Calculated properties

Task: estimate the DFT-PBEsol result for HLiO (No. 160) (-3% axial strain in the [0001] direction).
Answer: strain energy 2.547 meV atom⁻¹ and applied uniaxial stress (σ > 0 for tension) -3.138 GPa

Q: What does MACE-MPA-0+D3(BJ) (machine-learned potential) give for ordered Sn$_{0.5}$Ge$_{0.5}$O$_{2}$ (No. 31) (+1.5% strain along [100], no Poisson relaxation)?
A: The strain energy is 2.844 meV atom⁻¹ and the applied uniaxial stress (σ > 0 for tension) is 5.495 GPa.

Task: estimate the MACE-MPA-0 (machine-learned potential) result for Cl$_{6}$Cs$_{2}$ScTl (No. 225) ((001)-plane biaxial strain: +1.6%, cell clamped out of plane).
Answer: strain energy 2.607 meV atom⁻¹ and average in-plane normal stress (+ tensile, − compressive) 0.699 GPa

Task: estimate the revPBE result for zinc blende AsGa (No. 216) ((001)-plane biaxial strain: +3%, cell clamped out of plane).
Answer: strain energy 16.69 meV atom⁻¹ and average in-plane normal stress (+ tensile, − compressive) 3.455 GPa